Calculated properties

[DFT (PBEsol)] Mg4SO3 in Pm-3m (remark: doubtful: it includes the strain energy of another functional's geometry): energy of mixing from MgO and MgS in the Fm-3m structure = 332.5 meV/atom